Simulation summary

CoRuAu₂ (I4̄m2, No. 119), keeping the RuRhAu₂ lattice
functional: r2SCAN
average distance from each atom to its closest neighbor: 2.794 angstrom
mean distance d_avg of the 12 nearest atoms from the Co site: 2.794 angstrom

Rh₂Ni₂Mg₃In (Fmmm, No. 69), +3% biaxial strain in (100), no Poisson relaxation
functional: r2SCAN
average distance from each atom to its closest neighbor: 2.707 angstrom
shortest Rh–neighbor distance in the first coordination shell: 2.707 angstrom
distance from rhodium to the furthest atom in its first coordination sphere: 2.734 angstrom